{"formula": "bare W(110)", "case": "reaction Hf(OiPr)4 → Hf(OiPr)3* + OiPr* (Hf(OiPr)4 = tetraisopropoxohafnium) at a full inhibitor layer of acetic acid (bound by AcOH → C2H3O2* + ½ H2; 7.4 per nm²), less one molecule per cell,, 1.48 nm² cell, gas at 10 Pa", "xc": "transition-state theory on r²SCAN+rVV10", "remark": "not checked against measurements; a higher saddle may lie on the way; the inhibitors move aside, over an unknown barrier; with estimated vibrations", "log10 of the prefactor of the reaction from the adsorbed state in s⁻¹ (250 °C)": 10.3, "log10 of the rate constant of the reaction from the adsorbed state in s⁻¹ (250 °C)": -22.6}
{"formula": "lone gold adatom on suspended monolayer 1H-MoS2 with a molybdenum monovacancy", "case": "at the transition state for passing through", "xc": "r²SCAN+rVV10", "distance from the sheet's mid-plane [Å]": 0.42, "Bader charge of Au [e]": 0.24, "Hirshfeld moment of Au [μB]": 0.20, "net spin moment [μB]": 1, "shortest Au-S distance [Å]": 2.38, "shortest Au-Mo distance [Å]": 2.93}
{"formula": "amorphous ternary oxide containing indium and gallium in a mole ratio of 1 to 5", "case": "O atom (neighbours Ga at 1.83 Å (which has 4 O), Ga at 1.85 Å (4 O), In at 2.18 Å (5 O); 3.12 Å from the defect) at an O vacancy (charge +1; the missing O was bonded to 1 In and 2 Ga; nearest metals Ga at 2.1 Å, In at 2.1 Å, Ga at 2.6 Å, Ga at 2.9 Å and Ga at 3.4 Å)", "xc": "r2SCAN", "remark": "a learned potential made the glass; it may ionize in a larger cell; this form is never the stable one in HSE06", "net s spin on the atom (in its PAW sphere) [electrons]": 0.007, "net p spin on the atom (in its PAW sphere) [electrons]": 0.013}
{"formula": "wurtzite-type GaN containing Zr at 18.8% of cation sites and charge-balancing cation vacancies at 6.25% of cation sites", "case": "stress-free, one quasi-random Ga36Zr9N48 cell", "xc": "PBEsol", "remark": "not checked against measurements", "longitudinal sound speed along c at open circuit [km/s]": 6.93}